H-covered Si(111) at 7.8 H atoms/nm², starting from the clean (2×2) reconstruction with adatoms and rest atoms, removal of one surface atom as SiH2(g), cell area 1.53 nm² by r2SCAN+rVV10 (remark: not checked against measurements; a rebuilt layer, which a real surface needn't reach; an upper bound) -> lowest removal energy found among the sites, with any ligands supplied by the surface 4.96 eV
initially bare Si0.5Ge0.5(100), with buckled dimers (p(2×2)), after adsorbing 4.9 F per nm², removal of one surface atom as SiF3(g), cell area 1.23 nm² by RPBE//r2SCAN+rVV10 (remark: not checked against measurements; a rebuilt layer, which a real surface needn't reach; an upper bound; one random arrangement of the alloy) -> lowest removal energy found among the sites, with any ligands supplied by the surface 2.34 eV
initially clean Al(110) after adsorption of 17.8 F atoms per nm², removal of one surface atom as AlF(g), cell area 0.90 nm² by rev-vdW-DF2//r2SCAN+rVV10 (remark: not checked against measurements; a rebuilt layer, which a real surface needn't reach; an upper bound) -> lowest removal energy found among the sites, with any ligands supplied by the surface 3.26 eV
initially clean Cu(110) after adsorption of 11.2 Br atoms per nm², removal of one surface atom as CuBr(g), cell area 0.72 nm² by rev-vdW-DF2//r2SCAN+rVV10 (remark: not checked against measurements; a rebuilt layer, which a real surface needn't reach; an upper bound) -> lowest removal energy found among the sites, with any ligands supplied by the surface 2.73 eV